When Rh₃Fe [Pm3̄m] is calculated with r²SCAN, the theoretical band gap is 0.00 eV. When Ga₂Zn₃N₄ [P6₃/mmc] is calculated with DD-RSH-CAM with spin-orbit coupling, the theoretical band gap is 1.24 eV. We ran r²SCAN on Ga₄Sc₂Y [I4/mmm] and found that its theoretical band gap is 0.00 eV. We ran r²SCAN on AlPd₂Li [Fm3̄m] and found that its theoretical band gap is 0.00 eV. We ran HSE on GaInI₄ [Pnna] and found that its theoretical band gap is 2.34 eV. When Sn₇Zn₈Cu₁₆GeTe₇Se₂₄S [Cm] is calculated with HSEsol, the theoretical band gap is 0.64 eV. We ran r²SCAN+rVV10 on Cs2CdSe2 [Ibam] and found that its theoretical band gap is 2.46 eV. We ran r²SCAN on MnYGe [P4/nmm] and found that its theoretical band gap is 0.00 eV. When ZrY₂Sr₂KSb₂S₂Cl [P4/nmm] is calculated with r²SCAN, the theoretical band gap is 0.00 eV. When InMgF₃ [Pm3̄m] is calculated with HSE, the theoretical band gap is 3.67 eV. When Al₁₈Au₁₇BiS₃₆ [Amm2] is calculated with B3LYP, the theoretical band gap is 0.67 eV. We ran G0W0 with spin-orbit coupling on HgNa₄Te₂ [P4/mmm] and found that its theoretical band gap is 1.80 eV.